Simulation summary

[B3LYP-D4/C-PCM with 12 explicit outer waters] aqueous [Fe(C2H4O7P2)(H2O)4]²⁻, octahedral, quintet, ligand bound by 2 phosphoryl O, protonated at alcohol O; ligand, in any protonation state: 1-hydroxyethane-1,1-diphosphonate: mean iron–phosphoryl oxygen bond length = 2.083 angstrom, average Fe–O distance to the coordinated water molecules = 2.224 angstrom, no. of H-bonds donated to outer H₂O = 5, number of H-bonds accepted by the solute from the outer waters = 12